First-principles data

monoclinic Dy₂OS₂ (P2₁/c, no. 14), N_S defect, site 4e at 0.42 0.22 0.47, in the growth that favours it most by r2SCAN with HSE06 band edges => energy of defect formation with the Fermi level at the gap centre 1.90 eV
BaCaFe4O8 (P-31m), (10-10) surface, ending in BaCaO2 over Fe2O3, from the bulk band edges by r2SCAN+U => ionization potential 5.14 eV
monoclinic Ba₂Sr₃As₄ (P2₁/c, no. 14), N_As defect, site 4e at 0.4 0.53 0.68, in the growth that favours it most by r2SCAN+rVV10 with HSE06 band edges (remark: further charges may be stable) => defect formation energy ΔHD,q (q = +4, EF = EV) 2.46 eV, defect formation energy ΔHD,q (q = +2, EF = EV) 1.66 eV, defect formation energy ΔHD,q (q = 0, EF = EV) 1.68 eV
triclinic ordered CuIn₀.₅Al₀.₅Se₁.₅S₀.₅(100) surface (P1, no. 1), top layer Cu, then Se, from the bulk band edges by HSE06 => ionization potential 5.90 eV
tetragonal K₂NaNiF₆(110) surface (I4/mmm, no. 139), top layer F, then 2 K, from the bulk band edges by HSE06 => ionization potential 7.35 eV
2H-molybdenum disulfide, Cl_S–W_Mo center by HSE06 => pair binding energy for Fermi level at the valence band maximum (energy cost of separating the pair) -0.05 eV, pair binding energy for Fermi level in the middle of the gap (energy cost of separating the pair) -0.05 eV, pair binding energy for Fermi level at the conduction band minimum (energy cost of separating the pair) -0.07 eV, pair binding energy for neutral pair from neutral constituents (energy cost of separating the pair) -0.07 eV
monoclinic SrYScTe₄(111) surface (P2/m, no. 10), top layer Te, then SrYScTe₂, from the bulk band edges by r2SCAN+rVV10 => ionization potential 4.76 eV
Cd3(AsO4)2 (P21/c), O vacancy, site 4e at 0.12 0.56 0.11 by r2SCAN with HSE06 band edges (remark: further charges may be stable) => transition level (0/2+) above Ev 2.04 eV, transition level (0/2+) below Ec 1.46 eV
HfSe1.125S1.875 (P21/m), random alloy by HSE06 => bandgap calculated with spin–orbit coupling (SOC) 1.66 eV, computed min. direct gap 1.77 eV, computed band gap bowing parameter 0.31 eV
monoclinic Cu₂HgSnSe₃S (Cm, no. 8), V_Cu defect by HSE06 => acceptor level (-/0) above Ev 0.07 eV, acceptor level (-/0) below Ec 0.34 eV
orthorhombic ordered Hf₀.₅Zr₀.₅AsTe(010) surface (Imm2, no. 44), top layer As, then HfZrTe₂ by r²SCAN => work function 5.00 eV
TiVO3 (R-3), (0001) surface, ending in V over 3 O by r2SCAN+U => γ_surf 1.45 J m-2
orthorhombic SrMgAu(101) surface (Pnma, no. 62), top layer SrAu, then Sr by r²SCAN => outward displacement of the outermost Au atoms relative to the slab centre -0.36 Å, outward displacement of the outermost Sr atoms relative to the slab centre 0.05 Å
monoclinic ordered AgAlSe₀.₅S₁.₅(201̄) surface (C2, no. 5), top layer Ag, then S, from the bulk band edges by r²SCAN => ionization potential 6.01 eV
brannerite-type magnesium metavanadate(201̄) surface, top layer O, then V, from the bulk band edges by HSE06 => ionization potential 10.25 eV
monoclinic AgAlGe₂O₆ (C2/c, no. 15), Oᵢ defect by HSE06 (remark: further charges may be stable) => acceptor level (-/0) above Ev 0.56 eV, acceptor level (-/0) below Ec 2.68 eV, double acceptor level (2-/-) above Ev 1.44 eV, double acceptor level (2-/-) below Ec 1.80 eV
orthorhombic CaTi₂O₄ (Cmcm, no. 63), V_Ca migration, ion charge: 2, path: the easiest by HSE06 on a learned potential's paths => E_mig 1.55 eV
tetragonal BaSr₂GaO₄F (I4/mcm, no. 140), vanadium on the gallium site by HSE06 => double donor level (+/2+) above Ev 2.38 eV, double donor level (+/2+) below Ec 3.35 eV, donor level (0/+) above Ev 3.51 eV, donor level (0/+) below Ec 2.22 eV, acceptor level (-/0) above Ev 4.96 eV, acceptor level (-/0) below Ec 0.78 eV
triclinic IrP₃O₉ (P1̄, no. 2), V_Ir defect, site 1a at 0 0 0 by r2SCAN with HSE06 band edges (remark: further charges may be stable) => number of singly occupied orbitals in the -2 charge state 1, number of singly occupied orbitals in the -3 charge state 0.00
BaCuP2O7 (P-1), (001) surface, ending in CuPO3 over O by r²SCAN => energy separation of unfilled surface states below the conduction-band bottom 0.21 eV, azimuthally averaged tensile surface stress -0.1 N/m
rhombohedral NaSmSe₂ (R3̄m, no. 166), Mg_Na defect by HSE06 (remark: 4f levels left out) => donor level (0/+) above Ev 2.50 eV, donor level (0/+) below Ec 0.04 eV
monoclinic Ca₂GaRuO₆(001) surface (P2₁/c, no. 14), top layer 2 O, then GaRu, from the bulk band edges by r²SCAN => conduction band minimum below the vacuum level 5.07 eV
monoclinic YScO₂Se (P2₁/m, no. 11), V_Y defect by DD-RSH-CAM => transition level (3-/-) above Ev 1.25 eV, transition level (3-/-) below Ec 2.58 eV
monoclinic AgTiO(AsO₄) (C2/c, no. 15), (100) facet, top layer O, then O and AgTiOAs, from the bulk band edges by HSE06 => conduction band minimum below the vacuum level 4.35 eV